First-principles data

* the reaction AlH3(N(CH3)3)* → AlH3* + N(CH3)3* on Mo(110) precovered with 8.0 Cl per nm², 1.12 nm² cell: harmonic transition-state theory on optB88-vdW//rev-vdW-DF2 (remark: the same calculation in rev-vdW-DF2 missed its lab check on clean surfaces' barriers; the barrier may be too high, as the path starts above the reactants' lowest state; the layer rearranges into a higher form than its reference, and a lower one may exist; only an estimate, as no saddle converged; may be too fast, as any rise to the separated fragments isn't counted) log10 of the reactive sticking probability at 300 °C, assuming no blocking by the layer -8.5
* surface reaction (CH₃)₂NNH₂* → N(CH₃)₂* + NH₂* on Ru(0001) precovered with 1.9 (Cp)/nm², slab cell with a surface area of 1.59 nm²: harmonic transition-state theory on optB88-vdW//rev-vdW-DF2 (remark: the same calculation in rev-vdW-DF2 missed its lab check on clean surfaces' barriers; any barrier to entering the layer is left out; may be too fast, as any rise to the separated fragments isn't counted) log10 of the reactive sticking probability at 300 °C, assuming no blocking by the layer 0.0
* Ir(Me-amd)(CO)₂* → Ir(CH₃NC(CH₃)NCH₂)(CO)₂* + H* over Ir(111) at 11.2 preadsorbed Al per nm², 1.61 nm² cell, Me-amd: N,N'-dimethylacetamidinate: harmonic transition-state theory on RPBE//rev-vdW-DF2 (remark: the barrier may be far too high, as the path may not begin at the reactant's lowest pose; the search may have missed a lower arrangement of the layer; only an estimate, as no saddle converged; may be too fast, as any rise to the separated fragments isn't counted) log10 of the reactive sticking coefficient at 300 °C -2.1
* reaction Rh(C2H4)2(Cp)* → Rh(C2H4)2* + (Cp)* on Rh(111) precovered with 1.9 (Cp) per nm², slab cell with a surface area of 1.57 nm²: harmonic transition-state theory on r2SCAN+rVV10//rev-vdW-DF2 (remark: the same calculation in rev-vdW-DF2 missed its lab check on clean surfaces' barriers; the energy of spin polarization is rev-vdW-DF2's; any barrier to entering the layer is left out; only an estimate, as no saddle converged; the slab's lower magnetic state isn't used; may be too fast, as any rise to the separated fragments isn't counted) log10 of the reactive sticking probability at 300 °C, assuming no blocking by the layer -0.8